[GGA-PBEsol] CdZn5Te6 (space group R3, rhombohedral), neutral Te monovacancy (VTe) (site 3 of 4), 24-atom host supercell, chemical potentials taken from the elemental phases: defect formation enthalpy ΔH_f = 3.1 eV
[MACE-MPA-0 (machine-learned potential)] SrCaPtAl (space group R3m, rhombohedral): Hill shear modulus = 11.64 GPa, Hill Young's modulus E_H = 30.54 GPa, elastic stiffness c11 = 54.39 GPa, elastic stiffness c12 = 30.55 GPa, elastic stiffness c13 = 15.30 GPa, elastic stiffness c33 = 30.50 GPa
[SG4] SrSn5Te6 (010) surface (space group C2/m, monoclinic), thickness t = 20.2 Å (remark: doubtful: it includes the strain energy of another functional's geometry): surface energy σ = 0.4 J/m2
[GGA-PBEsol] MgCd2Zn2Se5 (space group R3m, rhombohedral): V/N = 25 Å³/atom
[HSE] Li4SSe (101) surface (space group P4/mmm, tetragonal), thickness t = 10.0 Å: VBM depth below vacuum = 5.2 eV
[HSE] PbSnSe2 (space group P-1, triclinic), neutral Pb monovacancy (VPb) (site 1 of 2), periodic cell with 24 atoms: theoretical ε(lowest unoccupied) − ε(highest occupied) = 0.000 eV
[r²SCAN] MgPd8 (space group I4/mmm), (110) surface, 11.7 Å film: surface energy σ = 1.7 J/m2
[PET-OMat-S (machine-learned potential)] CoPt3Se6 (space group R-3, rhombohedral): incompressibility = 58 GPa